At the harmonic transition-state theory on r²SCAN+rVV10//rev-vdW-DF2 level, the H-transfer step from adsorbed CH$_{3}$NCH$_{2}$ to the Mo(321) surface, CH$_{3}$NCH$_{2}$* → CH$_{3}$NCH* + H* (remark: the same calculation in rev-vdW-DF2 missed its lab check on barriers) shows a lg(k$_{fwd}$/s⁻¹) at 200 °C of 8.7, a lg(k$_{fwd}$/s⁻¹) at 300 °C of 9.5, a lg(k$_{fwd}$/s⁻¹) at 400 °C of 10.1, a log10 of the backward rate constant in site⁻¹ s⁻¹ at 300 °C and unit coverages of 3.3 and a log₁₀ of the surface reaction probability per collision from the gas phase at 300 °C of 0.0.

According to LAK on r²SCAN geometries, a Ga atom (bonded to 5 O; 3.24 Å from the defect) at interstitial H (charge -1; as H on metal; nearest metals Ga at 1.6 Å, Ga at 1.7 Å, Ga at 2.5 Å, Ga at 2.6 Å and Ga at 3.2 Å) in amorphous Ga2O3 (remark: such values missed their lab check; a learned potential made the glass; usually not the lowest form at this charge) has a quadrupole interaction constant C_Q of the ⁷¹Ga nucleus of -9.7 MHz.

At the rev-vdW-DF2//r²SCAN+rVV10 level, trimethylindium adsorbed on amorphous Al2O3 with 7.2 OH per nm² (1.11 nm² cell) (remark: not checked against measurements; includes a surface proton's move; one patch of a glass that a learned potential made; the slab has a lower form) shows a molecular adsorption energy, E(surface + molecule) − E(surface) − E(molecule) of -1.04 eV.

According to transition-state theory with Eckart tunneling on ωB97M-V//ωB97X-D3(BJ), Ir(acac) + SiH$_{2}$Cl$_{2}$ → Ir(SiH$_{2}$Cl)(acac)Cl (oxidative addition, gas phase) (acac: acetylacetonate) (remark: this method missed its lab check on rates; in ωB97M-V at 300 °C it's limited by collisions, so only an upper bound; overstated, as the saddle lies below the reactants; may be far slower at low pressure) has a log10 of the high-pressure-limit rate constant (cm³ molecule⁻¹ s⁻¹) at 100 °C of -9.6, a log10 of the high-pressure-limit rate constant (cm³ molecule⁻¹ s⁻¹) at 200 °C of -9.5, a log10 of the high-pressure-limit rate constant (cm³ molecule⁻¹ s⁻¹) at 300 °C of -9.5 and a log10 of the high-pressure-limit rate constant (cm³ molecule⁻¹ s⁻¹) at 400 °C of -9.5.

At the r²SCAN-D4/SMD//B3LYP-D4 level, the aqueous cleavage of the Si-Si bond of SiH-Si at a corner of a ten-atom cage cut from silicon and capped with H, as on a (111) face (a cluster model of silicon) by F⁻ (3 further explicit waters, etchant at 1 mol/L, associative path) (remark: this method missed its lab check; no saddle was found, so a constrained structure stands in for it) shows a G(TS2) − G(separated reactants) for the Si–Si bond-breaking step at 25 °C of 109.5 kJ mol⁻¹ and a TS3 free energy referenced to the free reactants (Si-O bond making, 25 °C) of 110.3 kJ mol⁻¹.

According to PBEsol + Kubo-Greenwood, molybdenum atoms randomly occupying aluminum lattice sites in AlMo$_{3}$ in Pm$\bar{3}$n (Al-site fraction 25%, overall site fraction 6.2/100, no phonons, direction-averaged) (remark: not checked against measurements) has a ρ$_{res}$ of 90.9 μΩ cm and a residual resistivity per unit defect concentration of 15 μΩ cm per % of sites.

At the transition-state theory on r²SCAN+rVV10 level, the reaction O-H* + Ru(EtCp)2 → O-Ru(EtCp)* + EtCpH (Ru(EtCp)2 = bis(ethylcyclopentadienyl)ruthenium) at a full inhibitor layer of butanethiol (bound by BuSH + OH* → C4H9S* + H2O; 3.0 per nm²) on hydroxylated m-ZrO$_{2}$($\bar{1}$11) with 4.5 × 10¹⁴ bridging OH/cm² (10 Pa gas pressure, 1.33 nm² cell) (remark: not checked against measurements; from a constrained structure, not a true saddle; with estimated vibrations) shows a log10 of the attempt frequency for reaction from the adsorbed state in s⁻¹ at 250 °C of 12.5 and a log k (base 10, k in s⁻¹) for the surface reaction from the adsorbed state at 250 °C of -22.3.

At the DFT (PBEsol) level, a 3-atom Mg cluster on Cu(111) (unreacted with the surface) (remark: the same calculation in r2SCAN+rVV10 missed its lab check; the program warned about an electronic state) shows an energy of the heaped or upright form less the flat-lying form of 2.91 eV.